Computed values

At the r2SCAN level, orthorhombic In2Ti2Zn (Cmmm) shows a ⟨μ_spin(Ti)⟩ including induced moments of 0.99 μB.
At the r2SCAN + SOC level, monoclinic Cd2OS (Cm) shows a spin splitting of the valence band of 1 meV and a spin splitting of the conduction band of 0.00 meV.
At the r2SCAN level, orthorhombic K2O6Si2Zn (C222_1) shows a shear modulus G of 32.1 GPa, a Young modulus of 80.9 GPa, a negative ratio of transverse to axial strain of 0.26, a theoretical density of 3.13 g/cc, a bulk modulus of elasticity of 51.8 GPa and a universal anisotropy of 0.81.
According to r2SCAN + SOC, hexagonal As2BaCa (P-6m2) has a spin splitting of the valence band of 0.00 meV and a spin splitting of the conduction band of 0.00 meV.
At the r2SCAN level, Ca3Si2O7 (Ima2) shows a valence-band separation Ev1 − Ev2 of 0.00 eV.
According to r2SCAN, Nb2AuZn (P21/m) has an average Nb Bader charge of 0.68 e, an average Au Bader charge of -1.15 e and an average Zn Bader charge of -0.21 e.
According to r2SCAN, monoclinic CLa6Rh2 (P2_1/c) has a ρλ along the worst axis of 33.8 ×10⁻¹⁶ Ω m².
According to r2SCAN, LaCuZn (P-6m2) has a Vzz at the La nucleus of 2.89 ×10²¹ V/m², an EFG asymmetry (La) of 0.00, a magnitude of the La quadrupole coupling constant of 14.4 MHz, a highest-frequency La NQR line of 3.08 MHz, a Vzz at the Cu nucleus of 7.83 ×10²¹ V/m² and an EFG asymmetry (Cu) of 0.00.
At the r2SCAN level, tetragonal Ag2BaPd4 (I4/mmm) shows a magnitude of the Pd quadrupole coupling constant of 89.8 MHz, a highest-frequency Pd NQR line of 24.2 MHz, a Vzz at the Ag nucleus of -1.52 ×10²¹ V/m² and an EFG asymmetry (Ag) of 0.00.
At the r2SCAN level, BaLaCdTaO6 (Cm) shows a Cd 4d orbital occupancy per atom of 9.9, an occupied Cd 4d band center relative to the valence band maximum of -6.38 eV, a Ta 5d orbital occupancy per atom of 2.4, an occupied Ta 5d band center relative to the valence band maximum of -3.37 eV, an O 2p orbital occupancy per atom of 5.0 and an occupied O 2p band center relative to the valence band maximum of -1.95 eV.
According to r2SCAN+rVV10, rhombohedral Ag3Se8Sn3 (R-3m) has an Ag–Se nearest-neighbor distance of 2.55 Å and a Sn–Se nearest-neighbor distance of 2.70 Å.
According to r2SCAN, rhombohedral GeMn4S8 (R-3m) has a Vzz at the Ge nucleus of -1.46 ×10²¹ V/m², an EFG asymmetry (Ge) of 0.00, a magnitude of the Ge quadrupole coupling constant of 6.92 MHz and a highest-frequency Ge NQR line of 1.15 MHz.
At the r2SCAN level, rhombohedral AlO13Pb4Sb3 (R3m) shows a valence-band separation Ev1 − Ev2 of 0.07 eV.
According to r2SCAN, trigonal Ga2Ge2Y (P-3m1) has a Ge 4s orbital occupancy per atom of 1.3, a band center ε_4s − EF of occupied Ge states of -9.08 eV, a Ge 4p orbital occupancy per atom of 3.0 and a band center ε_4p − EF of occupied Ge states of -3.39 eV.
According to r2SCAN, hexagonal PRuTi (P-62m) has a Ti-3d N(EF) per eV per Ti atom of 1.51, a Ru-4d N(EF) per eV per Ru atom of 0.83 and a P-3p N(EF) per eV per P atom of 0.19.
At the r2SCAN level, rhombohedral Ca4Ga5Rh9 (R-3m) shows a wavelength at the reflectance minimum of 650 nm and a R at the reflectance dip of 62 %.